{"compound": "ordered Si0.5Ge0.5", "space_group": "R-3m", "system": "(10-10) surface, H-terminated 4.6 Å slab", "method": "DFT-PBE", "film thickness t between the outermost non-hydrogen atom centers [angstrom]": 3.468, "minimum interatomic distance excluding H atoms [angstrom]": 2.356}
{"compound": "3C-SiC", "space_group": "F-43m", "system": "(110) surface, 13.9 Å film, hydrogen-capped", "method": "DFT-PBE", "film thickness t between the outermost non-hydrogen atom centers [angstrom]": 12.39, "minimum interatomic distance excluding H atoms [angstrom]": 1.879}
{"compound": "4H-Ge", "system": "(0001) surface, H-terminated 13.3 Å slab", "method": "DFT-PBE", "film thickness t between the outermost non-hydrogen atom centers [angstrom]": 10.69, "minimum interatomic distance excluding H atoms [angstrom]": 2.476}
{"compound": "ordered Sn0.5Ge0.5", "space_group": "P21/m", "system": "(010) surface, H-terminated 6.6 Å slab", "method": "DFT-PBE", "film thickness t between the outermost non-hydrogen atom centers [angstrom]": 4.488, "minimum interatomic distance excluding H atoms [angstrom]": 2.477}